Calculated properties

We ran r²SCAN ΔSCF on r²SCAN+rVV10 geometries on an O atom (in C4H10GaO3; bonded to H and O; donating an H bond to O) of the adsorbed product of the step O-GaEt2* + O3 → O-GaEt(CH2CH2-OOOH)* (earlier: GaEt3 binds at O-H and loses Et as C2H6) on α-cristobalite SiO2 (101) with silanol number α_OH = 4.9 nm⁻² (single silanols) (at a coverage of 0.61/nm²) (remark: not checked against measurements; the product may have lower forms) and found that its initial-state component of the O 1s binding-energy shift with respect to O bonded to one other O in the free O3 molecule is -1.56 eV.